Task: estimate the HSE03 result for a (11-20) film of Sr2BiI (about 10 Å thick (on the ordered crystal's own axes), with Sb for the outermost Bi).
Answer: conduction band minimum below the vacuum level 2.53 eV